Simulation summary

| Crystal | Space group | Method | Remark | E_form [eV atom⁻¹] |
|---|---|---|---|---|
| Mo₂SSe₃ | No. 164 | r2SCAN+rVV10 | - | -0.57 |
| indium vanadate | No. 216 | LAK | - | -2.21 |
| ZnCdSr | No. 129 | AM05 | - | -0.19 |
| Cd₄MgS₅ | No. 119 | optB86b-vdW | - | -0.87 |
| Sr₂SCl₂ | No. 166 | r2SCAN+rVV10 | - | -2.69 |
| Zn₃Ga₄Ba | No. 123 | HSE06 | - | -0.22 |
| Ag4CuAu3Sb4 | I-42m | MS-B86bl | doubtful: it includes the strain energy of another functional's geometry | -0.01 |
| SnIn₂ZnO₆ | No. 146 | PBEsol+D3(BJ) | doubtful: it includes the strain energy of another functional's geometry | -1.67 |
| Al₂NiMo | No. 123 | RPA@PBEsol | doubtful: it includes the strain energy of another functional's geometry | -0.35 |
| GaKTl₂F₆ | No. 225 | HSE06 | - | -2.48 |
| AlCdPSe | No. 160 | HSE06 | - | -0.69 |
| ScLi₂RbAs₂ | No. 164 | GGA-PBEsol | - | -0.82 |
| HgSnS₂ | No. 164 | LDA | doubtful: it includes the strain energy of another functional's geometry | -0.29 |
| TiNi3Zn2 | P4/mmm | GGA-PBEsol | - | -0.32 |
| CaTiB4 | P6/mmm | r2SCAN-L | - | -0.63 |
| TaMoN | P4/nmm | optPBE-vdW | - | -0.83 |
| CuAgCoTi | No. 216 | GGA-PBEsol | - | 0.07 |
| Al2SSe2 | I41md | LDA | - | -0.88 |
| RuV₂Ta | No. 216 | r2SCAN+rVV10 | - | -0.28 |
| AuNiTe | No. 129 | LDA | doubtful: it includes the strain energy of another functional's geometry | 0.09 |
| HgBa₂O₂Br₂ | No. 12 | r2SCAN+D3(BJ) | doubtful: it includes the strain energy of another functional's geometry | -2.28 |
| Cu₂AgPt | No. 99 | vdW-DF2 | - | -0.04 |
| Al₅Cu₄Ru | No. 123 | MACE-MPA-0 (machine-learned potential) | - | -0.32 |
| TiZrHfS₆ | No. 8 | HSE06+D3(BJ) | - | -1.76 |